Calculated properties

DFT-LDA run on HfS2, neutral Hf vacancy in a sheet, 36-atom cell finished: height difference Δz between the highest and lowest atoms = 2.903 Å, average outward displacement of the defect's nearest neighbors = -0.014 Å, maximum atomic displacement in the host lattice = 0.068 Å
GGA-PBE run on GaLiNaH2, (110) thin film, slab thickness of about 8 Å, indexed in the ordered cell, Na atoms nearest the surface replaced with Ag finished: height difference Δz between the highest and lowest atoms = 7.021 Å, separation between a replacement atom and the closest atom in the rest of the thin film = 1.926 Å
GGA-PBEsol run on W3S5Se, neutral S vacancy (site 5 of 5) in a sheet, 27-atom cell finished: height difference Δz between the highest and lowest atoms = 3.421 Å, average outward displacement of the defect's nearest neighbors = -0.032 Å, maximum atomic displacement in the host lattice = 0.078 Å
DFT-LDA run on ScSnSbTe4, neutral Sn antisite on the Sb site (Sn_{Sb}) in a sheet, simulation box of 28 atoms finished: height difference Δz between the highest and lowest atoms = 10.66 Å, average outward displacement of the defect's nearest neighbors = 0.027 Å, maximum atomic displacement in the host lattice = 0.038 Å
GGA-PBE run on BiSbSeTe2, neutral vacancy on the Sb sublattice (V_{Sb}) (next to 6 Te) in a sheet, simulation box of 20 atoms finished: height difference Δz between the highest and lowest atoms = 7.394 Å, average outward displacement of the defect's nearest neighbors = -0.453 Å, maximum atomic displacement in the host lattice = 2.433 Å
GGA-PBE run on Sb2Te3 (antimony telluride), neutral vacancy on the Te sublattice (V_{Te}) (3-fold site) in a sheet, simulation box of 35 atoms finished: height difference Δz between the highest and lowest atoms = 7.379 Å, average outward displacement of the defect's nearest neighbors = -0.067 Å, maximum atomic displacement in the host lattice = 0.101 Å
GGA-PBEsol run on WTe2 (tungsten ditelluride), Nb on the W site (Nb_{W}) in a sheet, x_Nb = 25% finished: height difference Δz between the highest and lowest atoms = 4.223 Å, average of the 8 shortest interatomic distances from the doping site = 2.816 Å, areal strain based on area per atom = -0.448 %
GGA-PBE run on SnZrSe4, neutral vacancy on the Se sublattice (V_{Se}) (next to 2 Sn and 1 Zr) in a sheet, simulation box of 36 atoms finished: height difference Δz between the highest and lowest atoms = 3.394 Å, average outward displacement of the defect's nearest neighbors = 0.343 Å, maximum atomic displacement in the host lattice = 0.418 Å
GGA-PBE run on PbSnSe2Te, neutral Se-on-Te antisite in a sheet, 35-atom cell finished: height difference Δz between the highest and lowest atoms = 7.696 Å, average outward displacement of the defect's nearest neighbors = -0.073 Å, maximum atomic displacement in the host lattice = 0.074 Å
GGA-PBE run on Sn3TiS7Se, Sb on the Sn site (Sb_{Sn}) (next to 5 S and 1 Se) in a sheet, x_Sb = 11.1% finished: height difference Δz between the highest and lowest atoms = 3.101 Å, average of the 6 shortest interatomic distances from the doping site = 2.588 Å, areal strain based on area per atom = 0.025 %
GGA-PBEsol run on WSSe, neutral vacancy on the W sublattice (V_{W}) in a sheet, simulation box of 36 atoms finished: height difference Δz between the highest and lowest atoms = 3.272 Å, average outward displacement of the defect's nearest neighbors = 0.005 Å, maximum atomic displacement in the host lattice = 0.086 Å
r²SCAN run on ZrPtS2Se2, Cl substituting for Se (next to 1 Pt and 2 Zr) in a sheet, 8.33% Cl finished: height difference Δz between the highest and lowest atoms = 3.741 Å, average of the 3 shortest interatomic distances from the doping site = 2.827 Å, areal strain based on area per atom = -1.719 %
GGA-PBE run on ReLi2Cl6, neutral vacancy on the Re sublattice (V_{Re}) in a sheet, simulation box of 36 atoms finished: height difference Δz between the highest and lowest atoms = 3.267 Å, average outward displacement of the defect's nearest neighbors = 0.402 Å, maximum atomic displacement in the host lattice = 0.561 Å
GGA-PBE run on HfTiSe4, Cl substituting for Se (next to 2 Hf and 1 Ti) in a sheet, 6.25% Cl finished: height difference Δz between the highest and lowest atoms = 3.243 Å, average of the 3 shortest interatomic distances from the doping site = 2.681 Å, areal strain based on area per atom = -0.008 %
GGA-PBE run on GaTe (gallium telluride), neutral Te antisite on the Ga site (Te_{Ga}) in a sheet, simulation box of 36 atoms finished: height difference Δz between the highest and lowest atoms = 5.339 Å, average outward displacement of the defect's nearest neighbors = 0.357 Å, maximum atomic displacement in the host lattice = 0.390 Å
GGA-PBEsol run on PtSe2 (platinum diselenide), In on the Pt site (In_{Pt}) in a sheet, x_In = 25% finished: height difference Δz between the highest and lowest atoms = 2.776 Å, average of the 6 shortest interatomic distances from the doping site = 2.712 Å, areal strain based on area per atom = 1.760 %